First-principles data

orthorhombic Pca2_1 Hf$_{0.5}$Zr$_{0.5}$O$_2$ doped with Ge on 3.12% of the cation sites, with uncompensated vacancies on 1.56% of the O sites, stress-free, one Zr$_{16}$Hf$_{15}$GeO$_{63}$ SQS, monodomain, 1 = long axis, 3 = polarization direction with fluorite as the nonpolar reference by r²SCAN (remark: not checked against measurements) => piezoelectric constant e$_{33}$ -1.44 C m⁻², piezoelectric constant e$_{31}$ -1.84 C m⁻², piezoelectric constant e$_{32}$ -1.69 C m⁻², piezoelectric constant e$_{15}$ -0.41 C m⁻², piezoelectric constant e$_{24}$ 0.66 C m⁻²
intermetallic YHg in Pm$\bar{3}$m, geometry optimized at the r²SCAN level by LAK => average carrier speed at the Fermi level 6.21 ×10⁵ m/s